Calculated properties

* thermal ALD of Al3Sc on Al/Sc-terminated Al3Sc(111) from Sc(N(CH3)2)3, then AlCl3, then H2, doses: 10 Pa for 2 s then 100 Pa for 10 s then 100 Pa for 10 s, with 5 s purges: a mean-field microkinetic model on rev-vdW-DF2 (worse than guessing on published processes) (remark: this model missed its lab check; growth from the precursor alone may be false; the model has no sink for the precursor's carbon, so any that stays limits growth; saturation is unsure, as dense layers rebuild the surface; no growth of Al3Sc, with solid ScN favoured; that may be false, as this functional puts deposition too far uphill) net growth per cycle (GPC) of Al at 100 °C 0.00 atoms/nm², net growth per cycle (GPC) of Sc at 100 °C 0.00 atoms/nm²
* aqueous conversion of [CoBr(H2O)5]⁺ (octahedral, quartet) to [CoBr(H2O)4]⁺ (trigonal bipyramidal, quartet), H₂O(l) used to balance the equation: r²SCAN-D4/SMD//B3LYP-D4 with no outer waters (remark: not checked against measurements) standard Gibbs free energy change at 25 °C 10.8 kJ mol⁻¹
* non-crystalline AlN, one H2O molecule, min.-energy site, 1 cell, d(center–nearest atom) = 1.83 Å in pristine glass, min. contact d(H···N) = 1.36 Å: r²SCAN on r²SCAN+rVV10 geometries (remark: not checked against measurements; a learned potential made the glass; bonds of the glass change; for the intact gas, which may also react with the glass) incorporation energy E_inc (free-gas reference, negative means bound) 3.12 eV
* Sb-doped ZnO (P63mc, 2.78% of Zn sites substituted, 1.2×10²¹ cm⁻³), regular array of uncharged dopant atoms, r2SCAN-optimized cell of the undoped host, site point group 3m, spin-orbit effects omitted: r²SCAN (remark: not checked against measurements; another form is close in energy, and other methods may prefer it) shift of the lowest VBM sublevel (doped − undoped) -0.466 eV, spectral weight of the lowest VBM-derived level 7 %, doping-induced shift of the second-lowest VBM-derived level 0.041 eV, weight of the second-lowest split VBM level in the spectral function 80 %
* gaseous CH3CNC(CH3)3: ωB97M-V//ωB97X-D3(BJ) (remark: not checked against measurements) adiabatic ionization potential 5.26 eV
* amorphous InGaZnO4 (cooled at 270 K/ps), O atom (bonded to 2 In, 1 Ga and 1 Zn at 1.88 to 2.22 Å), defect-free, quenched sample 8: LAK on r²SCAN geometries (remark: such values missed their lab check; a learned potential made the glass) electric quadrupole coupling constant C_Q of the O-17 nucleus -3.64 MHz
* rutile TiO2 with 2 Y for Ti and 1 O vacancy in 8 formula units, lowest arrangement found, (101) film clamped to the lattice of MoO2, space group P1, the ideal rutile cell's axes: LDA (remark: the same calculation in PBEsol on the r2SCAN+rVV10 structure missed its lab check) high-frequency dielectric constant along a 5.28, ε∞ (E ∥ b) 5.49, ε∞ (E ∥ c) 5.98
* V_O in amorphous In-Ga-Zn-O (In:Ga:Zn = 2:1:3 at. ratio), N = 162 atoms, sample 5: r²SCAN (remark: a learned potential made the glass; not checked against measurements) site-averaged energy over all O sites above the lowest-energy form found, q = +2, locally relaxed 1.60 eV, standard deviation of the energy over all O sites at charge +2, each only locally relaxed 0.63 eV
* the reaction CH2CHCCH2* + O* → CH2CCHCH* + OH* on Ir(111): optB88-vdW//rev-vdW-DF2 (remark: the same calculation in rev-vdW-DF2 missed its lab check) ΔE‡ from the separately adsorbed reactants 1.47 eV
* amorphous indium zinc oxide with an atomic In:Zn ratio of 1:1, O atom (neighbours Zn at 1.95 Å (which has 4 O), Zn at 1.97 Å (5 O), Zn at 2.16 Å (5 O), In at 2.17 Å (6 O)), non-defective cell, melt-quench realization 3, spectrum broadened by 1 eV, photon energies calibrated using the experimental ZnO peak: r²SCAN with a full core hole (remark: not checked against measurements; a learned potential made the glass) maximum cross-section σ_max of the 1st of 3 O K-edge absorption peaks 0.84 Mb, O K-edge XAS intensity at the top of peak 2 of 3 (as a cross section) 0.79 Mb, photoabsorption cross-section σ at the 3rd of 3 O K-edge peaks 0.67 Mb
* wurtzite Ga0.67Sc0.33N(0001) capacitor with N-terminated MoN(0001) electrodes under short-circuit boundary conditions, 8 cation layers thick, ordered alloy with zigzag minority-cation chains, NiAs-type MoN strained to match the film, abrupt interfaces, single domain: PBEsol on r²SCAN+rVV10 geometries (remark: the same calculation in HSE06 missed its lab check; an electrode reconstructed) Φn (P pointing away from the interface) 2.50 eV, n-type SBH (polarization into the interface) 2.28 eV, p-type Schottky barrier with polarisation pointing away from the interface 0.53 eV, φBp at the interface where P points from the film into the electrode 0.74 eV
* gaseous TeHI, name: hydridoiodotellurium: ωB97M-V//ωB97X-D3(BJ) (remark: not checked against measurements; probably a little low, as the bonds to iodine come out too short) VEA 0.88 eV, first VDE of the corresponding monoanion 2.63 eV